Simulation summary

TiCl4 adsorbed on bare W-terminated WC(0001), molecularly adsorbed at 1.14 per nm² / r²SCAN+rVV10 (remark: at best metastable, as a reacted form is lower in r2SCAN+rVV10) / shortest bond from adsorbate Cl to surface W 2.62 Å / shortest bond from adsorbate Ti to surface W 2.40 Å / largest Δr(Ti–Cl) upon adsorption 0.340 Å
ClF3 adsorbed on bare W(110), coverage 0.88 per nm², reacted: split into Cl (on W) and 3 × F (on W), 3 Cl-F bonds opened / r²SCAN+rVV10 / shortest bond from adsorbate Cl to surface W 2.48 Å / shortest bond from adsorbate F to surface W 2.10 Å
AlCl3 molecule adsorbed on the bare (001) facet of W2N in the tetragonal β-Mo2N structure, molecularly adsorbed at 0.68 per nm² / rev-vdW-DF2 (remark: the surface is metastable, as it has a lower form; at best metastable, as a reacted form is lower in r2SCAN+rVV10) / shortest bond from adsorbate Cl to surface W 2.49 Å